Computed values

Na2NbVS4 (P-6m2), Hf substituting for V, 1 in 4 / DFT (r2SCAN) / calculated energy of the lowest unoccupied state relative to the highest occupied state: 0.050 eV
Ca2SrZn2(100) slab (Cmmm), film thickness 4.4 Å / DFT (PBEsol) / work function: 2.81 eV
TiMo8 (I4/mmm), neutral H interstitial, 27-atom cell, Ti-rich / hybrid DFT (HSE06) (remark: doubtful: it includes the strain energy of another functional's geometry) / ΔEf: -0.11 eV
CuPdSr3, (010)-oriented film, thickness: approx. 8 Å, indexing: ordered cell, substitution: Ba for outermost Sr / DFT (PBEsol) / density of states N(E) averaged over approximately EF ± 0.2 eV: 0.769 states/eV per atom
ZrIrAs (P31m) / hybrid DFT (HSE06) / density of states N(E) averaged over approximately EF ± 0.4 eV: 0.437 states/eV per atom
CoTi4(100) slab (I4/m), film thickness 14.0 Å / hybrid DFT (HSE06) (remark: doubtful: it includes the strain energy of another functional's geometry) / surface formation energy: 2.23 J m⁻²
AuSe5Y6 (C2/m), Se-site P (P_{Se}) (site 3 of 3), x_P = 6.67% / DFT (r2SCAN) / unit-cell edge length a: 7.118 angstrom / unit cell dimension b: 12.31 angstrom / cell parameter along the c axis: 7.093 angstrom / average distance from the dopant site to its 6 nearest neighbors: 2.826 angstrom / volume change per atom: -0.474 %
CaMgGa3 (I-4m2), (100) surface, 4.2 Å film / r2SCAN+D4 / work function: 3.36 eV
Co3IrRu(010) slab (Imm2), film thickness 3.5 Å / BEEF-vdW (remark: doubtful: it includes the strain energy of another functional's geometry) / surface formation energy: 2.54 J m⁻²
MgGa2Se2Te2 (P1) / MACE-MPA-0 (machine-learned potential) / volume: 29.8 Å3/atom
BCIn2Ni2Rh4 (I4/mmm) / DFT-LDA / density of states N(E) averaged over approximately EF ± 0.4 eV: 0.441 states/eV per atom
Cd4S3Se2Zn(010) slab (Cm), film thickness 8.2 Å / DFT (PBEsol) / surface formation energy: 0.37 J m⁻²
LaRh2SbAs (P4/nmm) / DFT (r2SCAN) / density of states N(E) averaged over approximately EF ± 0.2 eV: 0.638 states/eV per atom
AlMnNiRh(110) slab (F-43m), film thickness 8.3 Å / DFT (r2SCAN) / density of states N(E) averaged over approximately EF ± 0.2 eV: 0.507 states/eV per atom / spin polarization near the Fermi level: -7.15 % / maximum spin magnetic moment on a single atom: 4.026 μB
La2P3Pd4 (I-4m2) / DFT (PBEsol) / compression modulus: 138 GPa
C8Hf5Ti3 (C2/m) / DFT (r2SCAN) / volume: 12.3 Å3/atom
GeSiSn2(110) slab (I-42d), 8.6 Å layer with hydrogen surface passivation / HISS / calculated band-gap energy: 1.82 eV
Ge2Te3, ultrathin sheet / BLYP / density of states N(E) averaged over approximately EF ± 0.4 eV: 0.651 states/eV per atom
Ag6MgY (C2/m), Y-site Ta (Ta_{Y}), 1 out of 4 / DFT (PBEsol) / density of states N(E) averaged over approximately EF ± 0.4 eV: 0.361 states/eV per atom
tungsten digermanide(100) slab (Pnma), film thickness 6.4 Å / DFT (PBEsol) / surface formation energy: 2.01 J m⁻²
AgF6Sn (P-1) / r2SCAN+D3(BJ) / density of states N(E) averaged over approximately EF ± 0.4 eV: 0.403 states/eV per atom
LN-type zinc metatitanate, Ti-site Re (Re_{Ti}), 1 out of 8 / DFT (PBEsol) (remark: doubtful: differences from other cells or methods may come from unequal k-meshes, smearings or other settings) / maximum spin magnetic moment on a single atom: 1.423 μB
MoSSe (Pnnm), Se-site Br (Br_{Se}), 1 out of 8 / r2SCAN+D3(BJ) (remark: doubtful: the moment doesn't fit the electron count, so bands are partly filled on this k-mesh) / total spin moment ms of the cell: 0.619 μB / maximum spin magnetic moment on a single atom: 0.187 μB
AuPd2Si4(11-20) slab (R-3m), film thickness 9.7 Å / r2SCAN+SOC (remark: doubtful: it includes the strain energy of another functional's geometry) / surface formation energy: 0.91 J m⁻²
Ag2Au4Y (I4/mmm) / DFT (PBEsol) / density of states N(E) averaged over approximately EF ± 0.4 eV: 0.470 states/eV per atom
vanadium(IV) telluride (P-3m1), vanadium-site Zr (Zr_{V}), 1 out of 9 / rVV10 / unit-cell edge length a: 3.786 angstrom / cell parameter along the c axis: 6.570 angstrom / average distance from the dopant site to its 6 nearest neighbors: 2.877 angstrom / volume change per atom: 2.285 %
AlSn3Zr5 (P63/mcm), Al-site Si (Si_{Al}), 1 out of 4 / r2SCAN+SOC / substitutional energy: -1.09 eV
Ag3In (C2/m), In-site Pb (Pb_{In}), 1 out of 8 / HISS / density of states N(E) averaged over approximately EF ± 0.4 eV: 0.258 states/eV per atom
Al2RuSc3 (P4/mmm), neutral Sc-on-Ru antisite defect (Sc_{Ru}), 24-site supercell, all Δμ = 0 relative to the elemental phases / WC (remark: doubtful: it includes the strain energy of another functional's geometry) / ΔEf: 2.21 eV
AlGa5PAs2Sb3 (Cm) / hybrid DFT (HSE06) / mixing enthalpy with respect to Cm Ga6PAs2Sb3 and Cm Al6PAs2Sb3: 9.519 meV atom⁻¹
Hf2FePdSb2 (I-42d) / DFT (r2SCAN) (remark: doubtful) / hole eff. mass (directional harmonic avg.): 0.464 m0
tetragonal antiperovskite AsCr3N(100) slab, film thickness 5.3 Å / DFT-LDA (remark: doubtful) / density of states N(E) averaged over approximately EF ± 0.2 eV: 0.473 states/eV per atom / spin polarization near the Fermi level: 65.55 % / maximum spin magnetic moment on a single atom: 2.882 μB